First-principles data

Crystal	Symmetry	Case	Theory	Remark	Theoretical Eg (rigid opening δ = 0.15 Å) [eV]	Theoretical Eg (rigid opening δ = 0.3 Å) [eV]	Theoretical Eg (rigid opening δ = 0.45 Å) [eV]	Theoretical Eg (rigid opening δ = 0.6 Å) [eV]	Theoretical Eg (rigid opening δ = 0.8 Å) [eV]	Theoretical Eg (rigid opening δ = 1.05 Å) [eV]
LiF (lithium fluoride)	No. 225	cleavage fracture on (111) planes, cleaved between atomic layers 1.15 Å apart, one surface Li-terminated and the other F-terminated	DFT-r2SCAN	on a k-mesh that may miss the band edges	9.71	8.82	7.82	6.78	5.38	3.70